DFT results

the aqueous cleavage of the Al-P bond of Al(OH)2(H2O)-PH2 (a cluster model of AlP) by HF, 3 further explicit waters, etchant at 1 mol/L, a path on which the metal first binds the new group; ωB97M-V/SMD//B3LYP-D4 (remark: this method missed its lab check; no saddle was found, so a constrained structure stands in for it; includes the metal's uptake of water; the metal may hold too few waters); ΔE$_{el}$ of the Al–P bond-breaking transition state TS3 vs. separated reactants: -145.6 kJ mol⁻¹
aqueous reaction Si(OH)F$_{2}$-NHSiH$_{3}$ + HF + H$_{3}$PO$_{4}$ (Si–N cleavage, silicon nitride cluster model), 3 additional explicit water molecules, 1 M preassociated etchant, associative pathway; ωB97M-V/SMD//B3LYP-D4 (remark: this method missed its lab check; no saddle was found, so a constrained structure stands in for it); ΔE$_{el}$ of the Si–N bond-breaking transition state TS3 vs. separated reactants: -63.6 kJ mol⁻¹
Ga(OH)$_{2}$(H$_{2}$O)-PH$_{2}$ + H$_{2}$O$_{2}$ reaction in water (Ga–P bond oxidation, cluster model of GaP), 3 more waters included explicitly, 1 mol dm⁻³ etchant, oxidation proceeds stepwise; ωB97M-V/SMD//B3LYP-D4 (remark: this method missed its lab check; probably too high, as this functional overestimates saddles with a long O-O bond; includes the metal's uptake of water; the metal may hold too few waters); electronic energy of the third transition state relative to the separated reactants (P-O forms, Ga-P breaks, O-O breaks and H transfer): 43.9 kJ/mol